Simulation summary

Calculations on Nb2MnSi2 [P4/mbm] with BEEF-vdW (remark: not the ground state) yield a density of states within about 0.2 eV of the Fermi energy of 0.540 states/eV per atom, a near-EF spin polarization of -7.50 % and a max. atomic spin moment ms of 2.817 μB.